Computed values

formula & symmetry & functional & remark & conduction-band effective mass [m₀] \\
\hline
Ga3SSbSe4Te & Cm & AK13 & - & 0.52 \\
C4HfSn2Ti & P3m1 & r2SCAN+D3(BJ) & - & 0.54 \\
AlAsGa3P2Sb & Pmm2 & AM05 & doubtful & 0.11 \\
MgSiPAs & Cc & r2SCAN+D4 & - & 0.35 \\
MgTlI3 & P21/m & r2SCAN+rVV10+SOC & - & 0.51 \\
Cl6FrKTi & F-43m & EV93 & doubtful & 3.39 \\
AgS2Sc & C2 & vdW-DF3-opt1 & - & 0.83 \\
AsBiCs4P2Sr4 & I4mm & LDA & - & 0.20 \\
Zr2PtS6 & P-3m1 & LDA & - & 0.57 \\
AlInSe2SrTe2 & Pnc2 & r2SCAN+D3(BJ)-ATM & - & 0.26 \\
HgB2C8P8 & P-3m1 & r2SCAN+D3(BJ) & - & 1.29 \\
Al2P2Sr & P6_3/mmc & r²SCAN & doubtful & 0.41 \\
SrCaNI & P-3m1 & AM05 & - & 0.68 \\
Ge4SSeTe2 & R3m & vdW-DF-cx & - & 0.29 \\
Al8As5PSb2 & R3m & LDA & - & 0.37 \\
GeHf2PtS8 & C2/m & HSE06 & doubtful & 0.41 \\